Calculated properties

Compound, Space group, System, Theory, Maximum principal value of the elastic dipole P_ij [eV]
CuAl₂ (copper dialuminide), I4/mcm, "nitrogen interstitial defect (Nᵢ), theta-phase crystal structure, 96 atomic sites per supercell", r2SCAN, 6.4